Computed values

When a Nb(Ti) center in monoclinic Sc3Ti2TaN6 [C2/m] (site fraction 1/6) is calculated with PBEsol, the average DOS within approximately ±0.4 eV of the Fermi level is 0.323 states/eV per atom.
We ran SevenNet-0 (machine-learned potential) on hexagonal ordered Mg0.5Hg0.5I [P63/mmc] and found that its ΔH_f is -0.86 eV per atom.
When hexagonal YRhZn(10-10) [P-62m] (d_slab = 18.3 Å) is calculated with r2SCAN, the vacuum work function is 3.03 eV.
When orthorhombic GaAl2PAs2(001) [Immm] (d_slab = 11.3 Å) is calculated with v2-sregTM, the vacuum work function is 4.64 eV.
We ran r2SCAN on a neutral Ag-on-Ga antisite (9-fold site) in Ag6InGa8 [R-3] (30-atom cell) (remark: doubtful) and found that its average DOS within approximately ±0.4 eV of the Fermi level is 0.274 states/eV per atom.
We ran PBEsol on a C(O) center (3-fold site) in M'-type gadolinium tantalate (6.25% C doping) and found that its total magnetization of the cell is 30 μ_B and its largest atomic spin magnetic moment is 6.892 μ_B.
We ran PBEsol on a F(N) center (next to 6 Mo) in trigonal NbMo2CrN4 [P3m1] (site fraction 1/16) and found that its energy of substitution is 1.45 eV.
We ran r2SCAN+rVV10 on orthorhombic NbRhNi2(001) [Pmmn] (d_slab = 4.6 Å) and found that its average DOS within approximately ±0.2 eV of the Fermi level is 0.730 states/eV per atom.